We ran r2SCAN on BiSc5Se4 (No. 71) and found that its bulk modulus is 81 GPa.

We ran r2SCAN on MnP-type palladium monogermanide (No. 62) and found that its bulk modulus is 137 GPa.